Crystal  Symmetry  System  Functional  Remark  Formation energy [eV]
Ge5 Si3  P1, triclinic  neutral point defect V_Ge (site 10 of 10), Si-rich environment, 32 atoms per supercell  r²SCAN  doubtful: it includes the strain energy of another functional's geometry  2.86
Pt1 S1 Se3 Sn1  Pm, monoclinic  neutral point defect O_i, relative to the pure elements, supercell of 24 atoms  SevenNet-l3i5 (machine-learned potential)  doubtful: it includes the strain energy of another functional's geometry  -0.79
In4 S1 Se3  P3m1, trigonal  neutral point defect Se_S, relative to the pure elements, supercell of 32 atoms  r2SCAN+rVV10  doubtful: it includes the strain energy of another functional's geometry  0.14
antimony telluride  R-3m, rhombohedral  neutral point defect V_Te (6-fold site), Sb-rich environment, 35 atoms per supercell  DFT-LDA  -  1.53
Al1 N3 Y2  R3, rhombohedral  neutral point defect V_Al (site 2 of 2), relative to the pure elements, supercell of 24 atoms  MACE-MPA-0 (machine-learned potential)  doubtful: it relaxed to a cell whose proportions differ from the given one's by over 8%  6.07
B2 NiAl  Pm-3m  neutral Al vacancy, 32-atom cell, Ni-rich  MACE-MPA-0 (machine-learned potential)  -  1.08
Se4 Sn1 Ti1  P3m1, trigonal  neutral point defect V_Se (site 3 of 4), relative to the pure elements, supercell of 24 atoms  r²SCAN  doubtful: it includes the strain energy of another functional's geometry  1.62
Mo4 S3 Se5  Cm, monoclinic  neutral point defect V_Se (site 5 of 5), relative to the pure elements, supercell of 24 atoms  PBE+D3(BJ)  -  3.06
Ag1 As2 Ni1 Sr1  I-4m2, tetragonal  neutral point defect As_Ag, (001) biaxial strain ε = +2%, 25-atom cell, relative to the pure elements  GGA-PBEsol  -  0.72
Al2 Zn1  P-3m1, trigonal  neutral point defect C_i, Zn-rich environment, 24 atoms per supercell  DFT-LDA  doubtful  1.49
Al1 As5 In4  Cm, monoclinic  neutral point defect V_In (site 1 of 4), relative to the pure elements, supercell of 30 atoms  GGA-PBE  doubtful  3.18
hexagonal Ta5Si3  P63/mcm  neutral Si-on-Ta antisite (8-fold site), 32-atom cell, Ta-rich  GGA-PBEsol  doubtful: it includes the strain energy of another functional's geometry  3.01
Al1 Ga1 In2 O6  P-6m2, hexagonal  neutral point defect Al_In, relative to the pure elements, supercell of 30 atoms  r2SCAN+rVV10  doubtful: it includes the strain energy of another functional's geometry  -2.47
C3 Ta1 Zr2  P-3m1, trigonal  neutral point defect V_C (next to 3 Ta and 3 Zr), relative to the pure elements, supercell of 24 atoms  GGA-PBEsol  -  1.14
Li1 O4 Ti2  I41/amd, tetragonal  neutral point defect V_O, relative to the pure elements, supercell of 28 atoms  GGA-PBEsol  -  6.07
Te4 Ti1 Zn1  P2/m, monoclinic  neutral point defect V_Ti, relative to the pure elements, supercell of 24 atoms  r²SCAN  doubtful: it includes the strain energy of another functional's geometry  3.19